Calculated properties

Compound, Space group, Case, Method, Remark, Result
"one-electron, one-H⁺ reduction of the aqueous dianion [WO2F3(OH)]²⁻ giving [WOF3(OH)2]²⁻", -, -, PBE0-D3(BJ)/SMD//B3LYP-D4 with 12 explicit outer waters, the method's mean absolute error on like measurements is 0.19 V, E⁰ vs. standard hydrogen electrode -0.73 V
surface step AlH3Cl* + RuCl3* → RuHCl3* + AlH2Cl* on the Al/Ru-terminated (110) face of RuAl, -, -, rev-vdW-DF2, "this method missed its lab check; the path may rise further; only an estimate, as no saddle converged", E_act vs. separately adsorbed reactants 0.15 eV
shorted MIM structure with VN(001) plates and a (001)-oriented P4mm PbZr0.5Ti0.5O3 insulator, -, "17 cation planes thick, ending in (Zr,Ti)O2, ordered alloy, rock-salt VN strained to fit the film, abrupt single-domain model, planes counted from the interface that the polarization points away from", r2SCAN+rVV10, not checked against measurements, "avg. cation Bader charge, cation plane no. 13 2.46 e; avg. cation Bader charge, cation plane no. 14 1.40 e; avg. cation Bader charge, cation plane no. 15 2.45 e; avg. cation Bader charge, cation plane no. 16 1.39 e; avg. cation Bader charge, cation plane no. 17 2.18 e"
cubic InAl3P4, No. 215, "zirconium on the aluminum site, alloy with an ordered atomic arrangement", r²SCAN, -, number of unpaired electrons in the +1 charge state 0.0; number of unpaired electrons in the 0 charge state 1
a-In–Ga–Zn–O with cation ratio In:Ga:Zn = 2:1:2, -, "O atom (bonded to 2 In and 1 Zn at 1.90 to 2.04 Å), quenched structure 6, no defects", r²SCAN, such values missed their lab check; a learned potential made the glass, C_Q(¹⁷O) 4.26 MHz; quadrupole asymmetry parameter η 0.39
gaseous [AlH3]2, -, name: aluminium trihydride dimer, binary-encounter-Bethe (BEB) theory on G0W0 levels//ωB97X-D3(BJ), this method missed its lab check, peak electron-impact TICS 8.80 Å²
Al2O3, -, "knocked-on aluminum atom, corundum-type, 6-fold O coordination, 190-atom cell, T = 0 K, single 39.1 eV recoil event along [0.22 -0.47 0.25 1], 41° from the vector to a bonded neighbor, aimed to pass 0.7 Å from the Al atom 2.6 Å ahead", r2SCAN molecular dynamics, -, E_kin of the PKA at 3.36 fs 35.08 eV; E_kin of the PKA at 4.73 fs 30.67 eV; E_kin of the PKA at 7.62 fs 18.08 eV; E_kin of the PKA at 11.16 fs 6.04 eV; E_kin of the PKA at 15.93 fs 1.35 eV; E_kin of the PKA at 24.04 fs 0.94 eV
rhombohedral Bi2Se3, No. 166, yttrium on the bismuth site, HSE, -, "closest yttrium–selenium distance, charge state 0 2.85 angstrom; yttrium displacement from the lattice site in the 0 charge state 0.14 angstrom"